Calculated properties

Within DFT-PBEsol, NaGeBiTe3 (space group Cm, monoclinic) is found to have a cell parameter a of 7.478 Å, a unit cell dimension b of 4.308 Å, a lattice parameter c of 11.13 Å, a mass per unit volume of 6.364 g/cm3, an average nearest-neighbor distance of 3.050 Å and an average distance from Bi to its 6 nearest neighbors of 3.114 Å.
Hf3Zr3GaBi2 (space group P-62m) was studied in DFT (r2SCAN), where its cell parameter a equals 7.622 Å, its lattice parameter c equals 3.987 Å, its mass per unit volume equals 10.73 g/cm3, its average nearest-neighbor distance equals 2.857 Å and its average distance from Hf to its 12 nearest neighbors equals 3.136 Å.